Computed values

DFT (r2SCAN) run on Ca2LaRuO6 (P21, monoclinic) finished: density ρ = 5.22 g/cm^3, E_hull (compound itself excluded from the hull) = -19 meV atom⁻¹, cohesive energy E_c = 5.86 eV atom⁻¹